Task: estimate the DFT (LDA) result for Al5GaAs3I3 (space group Cm).
Answer: density of states within about 0.4 eV of the Fermi level 0.208 states/eV per atom

Q: What does DFT (PBEsol) give for Zn2TeSe (space group C2)?
A: The lattice constant a is 5.864 Å, the lattice constant b is 5.864 Å, the lattice constant c is 5.843 Å, the density is 5.576 g/cm³, the mean distance to the nearest neighbour is 2.507 Å and the mean distance from Te to its 4 nearest neighbours is 2.599 Å.

Task: estimate the HSE06@PBE result for InAl2N3 (space group P3m1).
Answer: calculated widest gap near the Fermi level 1.697 eV and calculated gap between filled and empty levels 1.697 eV

Q: What does DFT (PBE) give for a neutral Cu vacancy in MgCuSn (space group F-43m) (24-atom cell)?
A: The mean outward shift of the defect site's first shell of neighbours is -0.028 Å and the largest shift of a host atom is 0.140 Å.